DFT results

Ge₂SSe (P2₁/m, No. 11), 2D form, 3 monolayers | r2SCAN meta-GGA (remark: doubtful) | harmonic mean of the directional hole effective masses: 0.564 m0
SnSiO₄ (100) surface (Pmn2₁, No. 31), d_slab = 6.0 Å | HSE06+D3(BJ) (remark: doubtful: the cells may differ in a second way, such as a distortion that only some of them made, so their differences needn't come from the stated change) | calculated min. direct gap: 2.853 eV
stishovite (SiO₂), (110) slab, d_slab = 11.9 Å | non-SCC DFTB (tight binding) | specific surface energy: 0.66 J m⁻²; vs experimental value: SiO2 (phase not stated): mean surface energy = 0.2577 J/m² (powder, filler surface in air, sum of dispersion and polar components, gravimetric wetting measurement)
PbCoNb (110) surface (F-43m, No. 216), d_slab = 8.5 Å | MACE-MPA-0 (machine-learned potential) | specific surface energy: 1.46 J m⁻²